Simulation summary

## RbSnBi [P6_3mc, hexagonal]
N12 results
GH: 10.61 GPa
Young's modulus (Voigt–Reuss–Hill average): 26.64 GPa
elastic stiffness constant C11: 35.32 GPa
elastic stiffness constant C12: 13.84 GPa
elastic stiffness constant C13: 10.48 GPa
elastic stiffness constant C33: 26.01 GPa

## Rh4CuAl5 [P4/mmm, tetragonal]
PET-OMat-S (machine-learned potential) results
GH: 82.25 GPa
Young's modulus (Voigt–Reuss–Hill average): 212.4 GPa
elastic stiffness constant C11: 266.2 GPa
elastic stiffness constant C12: 115.5 GPa
elastic stiffness constant C13: 135.3 GPa
elastic stiffness constant C33: 222.9 GPa

## Co5GaAs [P4/mmm, tetragonal]
PET-OMat-S (machine-learned potential) results
GH: 52.10 GPa
Young's modulus (Voigt–Reuss–Hill average): 141.7 GPa
elastic stiffness constant C11: 253.7 GPa
elastic stiffness constant C12: 92.71 GPa
elastic stiffness constant C13: 158.1 GPa
elastic stiffness constant C33: 192.9 GPa

## Rh7Si [Fm-3m, cubic]
GFN1-xTB (tight binding) results
GH: 92.92 GPa
Young's modulus (Voigt–Reuss–Hill average): 240.1 GPa
elastic stiffness constant C11: 285.4 GPa
elastic stiffness constant C12: 146.3 GPa
elastic stiffness constant C44: 112.8 GPa
Poisson's ratio νH in the Hill approximation: 0.292

## TiCoCu [P4/nmm, tetragonal]
MACE-MPA-0 (machine-learned potential) results
GH: 51.71 GPa
Young's modulus (Voigt–Reuss–Hill average): 139.1 GPa
E − E(Cmcm): 44.45 meV atom⁻¹
Poisson's ratio νH in the Hill approximation: 0.345

## Rh3Cd2In [P4/mmm]
SevenNet-0 (machine-learned potential) results
GH: 39.64 GPa
Young's modulus (Voigt–Reuss–Hill average): 109.0 GPa
elastic stiffness constant C11: 170.7 GPa
elastic stiffness constant C12: 133.7 GPa
elastic stiffness constant C13: 132.1 GPa
elastic stiffness constant C33: 170.0 GPa

## CsZnInCl6 [P312]
SevenNet-0 (machine-learned potential) results
GH: 6.14 GPa
Young's modulus (Voigt–Reuss–Hill average): 16.45 GPa
elastic stiffness constant C11: 33.00 GPa
elastic stiffness constant C12: 16.42 GPa
elastic stiffness constant C13: 11.68 GPa
elastic stiffness constant C33: 18.52 GPa

## ScRuCuSn [F-43m, cubic], in the unit cell of ScCoCuSn
PET-OMat-S (machine-learned potential) results
GH: 34.06 GPa
Young's modulus (Voigt–Reuss–Hill average): 95.79 GPa
elastic stiffness constant C11: 181.5 GPa
elastic stiffness constant C12: 165.0 GPa
elastic stiffness constant C44: 78.32 GPa
Poisson's ratio νH in the Hill approximation: 0.406